Computed values

1. LaPtAlSi2 in I4mm: HSE calculated energy gap 0.00 eV
2. intermetallic MnIr₃ in #221, (111) surface, slab thickness = 8.7 Å: r²SCAN calculated energy gap 0.00 eV
3. rock-salt yttrium monosulphide in #225, (001) surface, slab thickness = 10.9 Å: r2SCAN+SOC calculated energy gap 0.00 eV [experimental value: bulk YS (Fm-3m): band gap = 0 eV (a metal, no gap)]
4. intermetallic SrCuBi in #194, (112̄0) surface, slab thickness = 9.2 Å: HSE calculated energy gap 0.91 eV